First-principles data

CCSD(T)//ωB97X-D3(BJ) predicts that the gas-phase dissociative ionization e⁻ + c-C5H10 → C5H9 (SMILES [CH]1CCCC1) + H⁺ + 2 e⁻ (parent molecule: cyclopentane) has a thermochemical threshold energy at 0 K of 17.69 eV.
PBE0-D3(BJ)//ωB97X-D3(BJ) gives the gas-phase ion-pair formation e⁻ + OsH4 → OsH3⁺ + H⁻ + e⁻ (remark: not checked against measurements) a thermochemical threshold energy at 0 K of 10.72 eV.